Q: What does DFT (PBEsol) give for a (100) slab of ordered CdS₀.₅Te₀.₅ (space group Pmn2₁) (8.7 Å film)?
A: The theoretical band gap is 1.56 eV.

Task: estimate the DFT (r2SCAN) result for a (100) slab of LaCoN₃ (space group P1̄) (12.1 Å film).
Answer: electron affinity 2.25 eV

Task: estimate the mBEEF result for LaY₃Si₄ (space group Cm).
Answer: volume 22.6 Å³ per atom

Task: estimate the PBEsol+SOC result for a neutral hydrogen vacancy (V_H) in a sheet of H₃OBr (35-atom cell).
Answer: net spin moment of the cell 0.996 μB, largest spin moment on one atom 0.430 μB and largest orbital moment on one atom, in size 0.030 μB

Q: What does DFT (r2SCAN) give for tin on the aluminum site (Sn_Al) in ordered In₀.₈₇₅Al₀.₁₂₅As₀.₃₇₅Sb₀.₆₂₅ (space group P3m1) (1 in 4) (remark: doubtful: the moment doesn't fit the electron count, so bands are partly filled on this k-mesh)?
A: The theoretical gap between filled and empty levels is 0.000 eV.

Task: estimate the EAM (force field) result for TiPtCoCu (space group P2₁/m).
Answer: bulk modulus 159 GPa

Q: What does vdW-DF3-opt2 give for a (112̄0) slab of Sc₄GaC₂Sb (space group P6̄m2) (8.3 Å film)?
A: The work function is 3.24 eV.

Q: What does TASK give for an ultrathin sheet of AuNbS₃ (space group P2₁/m) (2 layers)?
A: The ionization potential is 5.75 eV.

Task: estimate the DFT (r2SCAN) result for mercury on the indium site (Hg_In) in Ca₂PdIn (space group P4/mmm) (1 in 8).
Answer: change in volume per atom -0.512 %

Task: estimate the DFT (PBEsol) result for the (110) surface of Sr4Mg3Zn2 (space group C2/m) (8.5 Å film).
Answer: surface energy 0.68 J/m²

Q: What does DFT (PBEsol) give for a (001) slab of RuCuO₄ (space group P2₁/c) (10.3 Å film)?
A: The work function is 5.89 eV.

Q: What does MS0 give for Zn₂GeSi₂O₈ (space group C2/m) (remark: doubtful: it includes the strain energy of another functional's geometry)?
A: The formation energy is -2.09 eV per atom.